Computed values

## the gas-phase dissociative electron attachment e⁻ + LaI2(OH) → LaI2⁻ + OH
B2GP-PLYP-D3(BJ)//ωB97X-D3(BJ) results
remark: not checked against measurements
thermochemical threshold energy at 0 K: 3.85 eV

## gaseous MoEtCl, name: chloro(ethyl)molybdenum
ωB97X-D3(BJ) results
Mo-C distance (center to ligand): 2.091 Å
Mo-Cl distance: 2.302 Å
C-Mo-Cl angle: 128 degrees

## hydroxylated (-111) surface of monoclinic ZrO<sub>2</sub>, with 4.5 bridging OH groups per nm², tricarbonyl(trimethylenemethane)ruthenium adsorbed on a full inhibitor layer of butanethiol (bound by BuSH + OH* → C4H9S* + H2O; 3.0 per nm²), 1.33 nm² cell
transition-state theory on optB88-vdW//r²SCAN+rVV10 results
remark: not checked against measurements; with estimated vibrations
Arrhenius activation energy of molecular desorption (250 °C): 0.84 eV
log10 of the rate constant of molecular desorption in s⁻¹ (150 °C): 7.6
log10 of the rate constant of molecular desorption in s⁻¹ (250 °C): 9.5
log10 of the rate constant of molecular desorption in s⁻¹ (350 °C): 10.8

## isolated neutral Ca–Sb atom pair, lowest electronic state found, relative to the separate atoms
scalar-relativistic PBE0 results
remark: not checked against measurements
interaction energy (2 Å apart): 3.493 eV
interaction energy (2.2 Å apart): 1.095 eV
interaction energy (2.4 Å apart): -0.242 eV
interaction energy (2.6 Å apart): -0.921 eV

## lanthanum- and hydrogen-doped tetragonal ZrO<sub>2</sub> (space group P42/nmc) with La on 6.25% of the cation sites and H on 3.12% of the anion sites, stress-free, one quasi-random Zr30La2O62H2 cell
r²SCAN+rVV10 results
density: 6.077 g/cm³
effective polar phonon frequency: 207 cm-1

## Ge (germanium) (space group P6<sub>3</sub>/mmc), interstitial Cu at the I3 (T2) stacking fault on (0001), charge +1
r²SCAN (VASP) results
remark: not checked against measurements; the reference site may not be converged
segregation energy (on the lowest site in or beside the fault, negative if bound): 0.057 eV

## bare TiN(100), surface Ti atom (bonded to 5 N, and to N of the adsorbate; level with the adsorbate-free surface's top heavy atom; one of 3 alike) beside intact adsorbed Ta(NMe2)5, coverage 0.86 per nm²
PBEsol ΔSCF on r²SCAN+rVV10 geometries results
remark: its lab check passed, but had no case like this; its calibration, in a metal, may not carry over
core-level Ti 2p3/2 binding energy (from the Fermi level, calibrated to one measured line): 454.90 eV

## α-Al<sub>2</sub>O<sub>3</sub>(0001) (hydroxylated, bridging OH: 15.3 nm⁻²), loss peak (mostly the O-H stretch of OH bonded to two Al; the lower in wavenumber of 2 such) in the infrared difference spectrum (after less before, reacting groups only, field normal to the surface, 20 cm-1 line width) of the step O-H* + HfCl4 → O-HfCl3* + HCl, 1.4 nm² cell
r²SCAN+rVV10 results
remark: such values missed their lab check in r2SCAN+rVV10; the product may have lower forms
harmonic wavenumber: 3806 cm-1

## I-adsorbed RuAl(110) (θ = 12.0 I/nm², initially adsorbate-free surface), 1.00 nm² cell
r²SCAN+rVV10 results
remark: a rebuilt layer, which a real surface needn't reach; from a provisional projection; r2SCAN+rVV10's magnetism here may be an artefact
mean ICOHP of the intact back bonds to Al before the modification (surface Ru bonded to 1 I of the added atoms): -1.80 eV
mean ICOHP of the intact back bonds to Al after the modification (surface Ru bonded to 1 I of the added atoms): -1.77 eV

## bare Mo(110), bis(tert-butylimido)bis(dimethylamido)molybdenum adsorbed on a full inhibitor layer of butylphosphonic acid (bound by BuPO3H2 → PC4H10O3* + ½ H2; 5.9 per nm²), less one molecule per cell,, 1.54 nm² cell, gas at 10 Pa
transition-state theory on rev-vdW-DF2//r²SCAN+rVV10 results
remark: not checked against measurements; the reference layer relaxed to a lower form; with estimated vibrations
log10 of the equilibrium fractional coverage by the intact molecule, ignoring reactions (250 °C): -11.3

## adsorbed Al(CH<sub>3</sub>CH(CH<sub>2</sub>)CH<sub>3</sub>)2Cl on the Al–Sc-terminated (111) surface of Al<sub>3</sub>Sc
detailed balance with unit sticking on r²SCAN+rVV10//rev-vdW-DF2 results
remark: the same calculation in rev-vdW-DF2 missed its lab check on binding energies
log10 of the desorption rate constant in s⁻¹ (200 °C): -1.5
log10 of the desorption rate constant in s⁻¹ (300 °C): 2.1
log10 of the desorption rate constant in s⁻¹ (400 °C): 4.5

## the aqueous oxidation of the Ge-H bond of GeH(GeH3)2-H (a cluster model of germanium) by H2O2, 6 further explicit waters, etchant at 1 mol/L, one-step oxidation
LC-ωPBE-D3(BJ)/SMD//B3LYP-D4 results
remark: this method missed its lab check; the change with temperature is unreliable; B3LYP-D4 and ωB97M-V disagree, so the saddle may be misplaced; ωB97M-V's barriers for Ge and SiGe are far above those from measured etch rates
log10 of the Eyring rate per bond in s⁻¹ (80 °C, 1 mol/L of etchant): -15.3